{"formula": "the reaction SiO* → O* + Si* on Al-terminated θ-CuAl2(001)", "xc": "rev-vdW-DF2", "remark": "not checked against measurements", "reaction energy E_rxn, non-interacting separate adsorbates [eV]": -1.23}
{"formula": "amorphous 1:2:1 indium-gallium-zinc oxide", "case": "In atom (bonded to 5 O; 3.90 Å from the defect) at an O vacancy holding one H (charge +1; as H on metal; the missing O was bonded to 3 In and 1 Ga; nearest metals In at 1.9 Å, In at 2.5 Å, In at 2.6 Å, Ga at 2.7 Å and Zn at 3.0 Å)", "xc": "r2SCAN meta-GGA", "remark": "not checked against measurements; a learned potential made the glass; includes a lasting rearrangement of the glass; without the cell's charged background, about 0.2 eV higher per unit of positive charge; with the core hole its sign may differ", "In 1s binding energy shift in the initial-state approximation, relative to the In mean in the pristine film [eV]": -0.23, "initial-state In 1s core-level binding energy shift relative to the same atom in the defect-free structure [eV]": -0.17}
{"formula": "gas-phase reaction Hf(MeCp)2(CH3)2 + SiH3OH → Hf(OSiH3)(MeCp)(CH3)2 + MeCpH", "case": "second reactant: a molecular model of a lone silanol, in its smallest model; surface modeled: silica; MeCpH: 1-methylcyclopentadiene", "xc": "PBE0-D3(BJ)//ωB97X-D3(BJ)", "remark": "not checked against measurements", "enthalpy of reaction at 298 K [kJ mol⁻¹]": -7.5}
{"formula": "unsupported (100) nanosheet comprising 8 cationic layers of t-ZrO2 (P42/nmc)", "case": "indexed with a = 3.6 Å, b = 3.6 Å, c = 5.2 Å, coverage of 3 H2O per 37 Å² on each surface", "xc": "one-shot HSE06 on r2SCAN+rVV10 orbitals and geometries", "remark": "this method missed its lab check; some molecules are loosely bound and turn easily; sensitive to the arrangement of H; the k-mesh can miss a band edge", "ionisation potential from the bulk valence band maximum averaged over the two faces [eV]": 7.31}
{"formula": "CaF2(111)", "case": "reaction Ca(NH3)* + 2 F* → Ca vacancy + CaF2(NH3)(g) at a top Ca atom (originally bonded to 7 F), lateral cell area of 1.52 nm²", "xc": "RPBE//r2SCAN+rVV10", "remark": "not checked against measurements", "etch product desorption energy [eV]": 4.29}
{"formula": "initially bare a-Al2O3 after replacement of 0.9 O/nm² with Cl (2 Cl per O replaced)", "case": "lateral cell area of 1.11 nm²", "xc": "r2SCAN+rVV10", "remark": "a rebuilt layer, which a real surface needn't reach; one patch of a glass that a learned potential made", "vacuum potential energy step change from the unmodified surface, relative to the deep-slab potential [eV]": 0.66}
{"formula": "(101) face of alpha-cristobalite SiO2 carrying 4.9 hydroxyls per square nanometre as single silanols", "case": "C atom (in C16H36MgN4; bonded to 3 H and C; C-C 1.52 Å; one of 8 alike) of reacted bis(N,N'-diisopropylacetamidinato)magnesium (turned into C16H36MgN4 (with H2 from the slab, on O)), surface concentration Γ = 0.61 nm⁻²", "xc": "HSE06 ΔSCF on r2SCAN+rVV10 geometries", "remark": "not checked against measurements; other products may be lower", "core-level C 1s binding-energy shift (relative to C bonded to 3 H and C in gaseous Mg(iPr-amd)2, 1.53 Å from its heavy neighbour) [eV]": 0.53}
{"formula": "regular Si-O bond near the interface of SiO2 on the polar faces of GaN", "case": "1.3 Å into the amorphous SiO2 from interface 1, the Ga face, (0001), of GaN against SiO2, total charge 0, reaction: Si-O + HF → Si-F + H-O", "xc": "HSE06 hybrid DFT", "remark": "one path at one site in one model; not checked against measurements", "activation barrier in the forward direction [eV]": 1.93, "reverse activation energy [eV]": 2.22, "energy of the final state relative to the initial state [eV]": -0.29}
{"formula": "rutile TiO2 with 2 Sc for Ti and 2 Ta for Ti in 8 formula units", "case": "lowest arrangement found, stress-free, space group Imma", "xc": "r2SCAN+rVV10", "remark": "not checked against measurements", "O character of the VBM": 0.99, "CBM Ti fraction": 0.80, "CBM Ta fraction": 0.12, "CBM O fraction": 0.05}
{"formula": "amorphous 1:1:4 indium-gallium-zinc oxide", "case": "Zn atom (bonded to 3 O and 1 H; to 4 O without the defect; 1.56 Å from the defect) at an O vacancy holding one H (charge -1; as H on metal; the missing O was bonded to 1 In and 3 Zn; nearest metals Zn at 1.6 Å, Zn at 1.8 Å, In at 2.0 Å, Zn at 2.1 Å and Zn at 3.5 Å)", "xc": "r2SCAN meta-GGA", "remark": "not checked against measurements; a learned potential made the glass; it may ionize in a larger cell; metals trap two of the electrons, and in HSE06 such forms are almost never as stable as charge +1; without the cell's charged background, about 0.2 eV higher per unit of positive charge; with the core hole its sign may differ", "Zn 1s binding energy shift in the initial-state approximation, relative to the Zn mean in the pristine film [eV]": 0.85, "initial-state Zn 1s core-level binding energy shift relative to the same atom in the defect-free structure [eV]": 0.88}
{"formula": "gas-phase dissociation HfMe(NMe2) → HfMe + NMe2", "xc": "B2GP-PLYP-D3(BJ)//ωB97X-D3(BJ)", "remark": "not checked against measurements; the spin-orbit correction may lower a closed shell slightly too much", "bond dissociation energy (BDE) at 0 K [eV]": 4.12}
{"formula": "the reaction MoO2(acac)2(g) + 4 HCHO(g) → Mo(s) + 2 C2H2(g) + 10 CO(g) + 9 H2(g)", "case": "acac: acetylacetonate", "xc": "RPBE//rev-vdW-DF2", "remark": "this method missed its lab check, putting depositions too far uphill", "reaction energy without zero-point or thermal corrections [eV]": 14.52, "free energy of reaction, ΔG_r, at 200 °C and a partial pressure of 1 bar for each gas [eV]": 1.50, "free energy of reaction, ΔG_r, at 300 °C and a partial pressure of 1 bar for each gas [eV]": -0.74, "free energy of reaction, ΔG_r, at 400 °C and a partial pressure of 1 bar for each gas [eV]": -2.98}
{"formula": "gaseous Ge(OH)(hfac)", "case": "name: (hexafluoroacetylacetonato)(hydroxo)germanium", "xc": "ωB97M-V without VV10//ωB97X-D3(BJ)", "dipole moment [D]": 1.17}
{"formula": "V_N near the Al2O3/Al0.25Ga0.75N(0001) interface", "case": "4.0 Å inside Al0.25Ga0.75N from interface 1, where its Ga face (0001) meets Al2O3, site with bonds to 2 Al and 2 Ga", "xc": "HSE06 hybrid DFT", "remark": "one site in one model; shallow levels aren't counted", "stable charge state q at E_F = E_V (Al0.25Ga0.75N) [e]": 3, "thermodynamically stable charge state at E_F = E_CBM in Al0.25Ga0.75N [e]": -1}
{"formula": "amorphous 4:2:3 indium-gallium-zinc oxide", "case": "O atom (bonded to 3 In at 2.04 to 2.12 Å), melt-quench model no. 2, without defects", "xc": "r2SCAN with semicore states", "remark": "such values missed their lab check; a learned potential made the glass", "electric quadrupole coupling constant C_Q of the O-17 nucleus [MHz]": 6.23}
{"formula": "pristine Ru(0001)", "case": "band of the antisymmetric C-H stretch of CH2 bonded to C and S (mixed with the antisymmetric C-H stretch of CH3 bonded to C; one mode per cell) at the reacting site after the step EtSH → SEt* + H* (EtSH dissociates at a bond to H), lateral cell size 1.0 nm²", "xc": "DFT (PBEsol)", "remark": "the product may have lower forms", "d_avg of the bonds involved in the stretching mode [Å]": 1.103}